Simulation summary

Formula	Symmetry	Case	Theory	Remark	Result
a-In-Zn-O (cation ratio In:Zn = 2:1)	-	In atom (neighbours O at 2.12, 2.14, 2.15, 2.18, 2.22 and 2.37 Å; nearest metal Zn at 2.88 Å), defect-free, melt-quenched sample 4	r²SCAN ΔSCF	not checked against measurements; a learned potential made the glass	core-level In 3d binding-energy shift (relative to its element's mean in the defect-free film) -0.23 eV
gaseous CoCp(CO)(CNMe)	-	name: carbonyl(cyclopentadienyl)(methyl isocyanide)cobalt	G0W0@ωB97X-D3(BJ)//ωB97X-D3(BJ)	not checked against measurements	binding energy of occupied level 25 (counted from the highest, with levels of like energy grouped) 33.5 eV
bare β-Si3N4(0001)	-	surface N atom (bonded to 2 Si, and to Si of the adsorbate; 0.1 Å below the adsorbate-free surface's top heavy atom) beside reacted SiH(NMe2)3 (split into C6H18N3Si (on N and Si) and H (on N)), coverage 0.67 per nm²	r²SCAN ΔSCF on r²SCAN+rVV10 geometries	its lab check passed, but had no case like this; the surface is metastable, as it has a lower form; other products may be lower	core-level N 1s binding energy (from the vacuum level of the adsorbate-free surface, calibrated to one measured line) 403.18 eV; core-level N 1s binding-energy shift (relative to the substrate's own line) 0.54 eV; initial-state part of the N 1s shift (relative to the substrate's own line) 0.65 eV; final-state (screening) part of the N 1s shift (relative to the substrate's own line) -0.11 eV
hydroxylated (-111) face of monoclinic-phase HfO₂ with singly coordinated OH at 2.3 nm⁻² and bridging OH at 2.3 nm⁻²	-	band of the Hf-O stretch of OH bonded to two Hf (one mode per cell) at the reacting site after the step O-H* + MoOCl4 → O-MoOCl3* + HCl, 1.3 nm² supercell	r²SCAN+rVV10	not checked against measurements; other bonds also changed, which the equation doesn't show; the product may have lower forms; less sure, as it couples to atoms that were held	infrared intensity (per cell, field normal to the surface) 19 km/mol
acetic acid adsorbed on GaN(0001), with three Cl for every four top Ga atoms	-	undissociated, 0.95 molecules/nm²	r²SCAN+rVV10	not checked against measurements; the slab has an unscreened polarization field; a bond of the surface opens	adsorption energy (negative if bound) -0.83 eV
theta-alumina	No. 12	fluorine substituting for oxygen, O site type: 3 × Al at mean 1.79 Å, spin polarization 1 μB at q = 0 and 0 μB at q = -1, metastable minimum used for q = -1	r²SCAN	one charge is never the lowest (negative U); such barriers missed their lab check, and real ones can be far lower	classical capture barrier from the configuration-coordinate curves (electron capture at charge 0) 0.25 eV; Marcus capture barrier (electron capture at charge 0) 0.23 eV; classical capture barrier from the configuration-coordinate curves (hole capture at charge -1) 1.92 eV; Marcus capture barrier (hole capture at charge -1) 1.94 eV
bixbyite indium oxide	No. 206	nitrogen substituting for oxygen, spin-polarized, total moment 1 μB at charge state +2 and 0 μB at charge state +1	HSE06 + one-dimensional multiphonon theory	one charge is never the lowest (negative U); the host also self-traps holes; the repulsion is overstated; depends on where the coupling is taken; such values missed their lab check badly, and real capture can be far faster	direct multiphonon capture cross-section at 300 K (hole capture at charge +1) 4e-21 cm²; direct multiphonon capture cross-section at 150 K (hole capture at charge +1) 7.1e-23 cm²; direct multiphonon capture cross-section at 450 K (hole capture at charge +1) 2.6e-20 cm²; direct multiphonon capture coefficient at 300 K (hole capture at charge +1) 2.1e-14 cm³/s; activation energy of the capture cross-section near 300 K (hole capture at charge +1) 0.13 eV
a-InGaZnO₄ (6.9 OH/nm²)	-	band of the bend of OH bonded to Ga and In (one mode per cell) at the reacting site before the step O-H* + O-Si(SiCl3)Cl2* → (O)2Si(SiCl3)Cl* + HCl (earlier: Si2Cl6 binds at O-H and loses Cl as HCl; SiCl3 = trichlorosilyl), 1.2 nm² supercell	GGA-PBEsol	such values missed their lab check in r2SCAN+rVV10; one small patch, and a learned potential made the glass	harmonic wavenumber 961 cm-1